Computed values

With PBE0-D3(BJ) on a saddle from the learned potential OrbMol-v2, we obtain for the homogeneous gas reaction SnCl₄ + SiHCl → Sn(SiHCl₂)Cl₃ (bond insertion) (remark: not checked against measurements; DFT didn't confirm this saddle) a transition-state electronic energy relative to the separated reactants (singlet path) of -34.1 kJ/mol.
Calculations on the gas-phase oxidative addition WCp2 + N2H4 → W(NH2)2Cp2 with r²SCAN-D4 on a saddle from the learned potential OrbMol-v2 (remark: not checked against measurements; DFT didn't confirm this saddle; strong spin-orbit coupling is left out) yield a transition-state electronic energy relative to the separated reactants (singlet path) of 133.0 kJ/mol and a transition-state electronic energy relative to the separated reactants (triplet path) of 157.1 kJ/mol.
Calculations on the gas-phase silylation RuCl4 + Si2Cl6 → Ru(SiCl3)Cl3 + SiCl4 with ωB97M-V on a saddle from the learned potential OrbMol-v2 (remark: not checked against measurements; DFT didn't confirm this saddle; a ground state's spin is unsure) yield a transition-state electronic energy relative to the separated reactants (singlet path) of 106.8 kJ/mol.
Calculations on ZrF₄ + Si₂Cl₆ → Zr(SiCl₃)F₃ + SiCl₃F (silylation, gas phase) with PBE0-D3(BJ) on a saddle from the learned potential OrbMol-v2 (remark: not checked against measurements; DFT didn't confirm this saddle) yield a transition-state electronic energy relative to the separated reactants (singlet path) of 154.0 kJ/mol.
Calculations on the gas-phase ligand exchange Ti(N(CH3)2)2Cl2 + AlH3 → TiH(N(CH3)2)2Cl + AlH2Cl with PBE0-D3(BJ) on a saddle from the learned potential OrbMol-v2 (remark: not checked against measurements; DFT didn't confirm this saddle) yield a transition-state electronic energy relative to the separated reactants (singlet path, step 1 of 2) of -73.5 kJ/mol.
With PBE0-D3(BJ) on a saddle from the learned potential OrbMol-v2, we obtain for Si(OCH₃)₄ + HCl → SiCl(OCH₃)₃ + CH₃OH (gas-phase protonolysis) (remark: not checked against measurements; DFT didn't confirm this saddle) a transition-state electronic energy relative to the separated reactants (singlet path) of 50.4 kJ/mol.
Calculations on Ta(CH₃)₃Br₂ + Al(CH₃)₃ → Ta(CH₃)₄Br + Al(CH₃)₂Br (gas-phase ligand exchange) with PW6B95-D3(BJ) on a saddle from the learned potential OrbMol-v2 (remark: not checked against measurements; DFT didn't confirm this saddle) yield a transition-state electronic energy relative to the separated reactants (singlet path) of -43.3 kJ/mol.
Calculations on RuH₂(PF₃)₃ + NH₃ → RuH₃(NH₂)(PF₃)₃ (gas phase, oxidative addition) with PBE0-D3(BJ) on a saddle from the learned potential OrbMol-v2 (remark: not checked against measurements; DFT didn't confirm this saddle) yield a transition-state electronic energy relative to the separated reactants (triplet path) of 291.2 kJ/mol.
With PBE0-D3(BJ) on a saddle from the learned potential OrbMol-v2, we obtain for the gas-phase oxidative addition Cu(hfac) + HI → CuH(hfac)I (hfac: hexafluoroacetylacetonate) (remark: not checked against measurements; DFT didn't confirm this saddle) a transition-state electronic energy relative to the separated reactants (triplet path) of 179.1 kJ/mol.
Calculations on the gas-phase oxidative addition NbHCp2 + H2 → NbH3Cp2 with ωB97M-V on a saddle from the learned potential OrbMol-v2 (remark: not checked against measurements; DFT didn't confirm this saddle) yield a transition-state electronic energy relative to the separated reactants (triplet path) of 255.8 kJ/mol.
Calculations on the homogeneous gas reaction RuOF₄ + SiCl₂ → RuO(SiCl₂F)F₃ (bond insertion) with ωB97M-V on a saddle from the learned potential OrbMol-v2 (remark: not checked against measurements; DFT didn't confirm this saddle) yield a transition-state electronic energy relative to the separated reactants (singlet path) of -2.7 kJ/mol.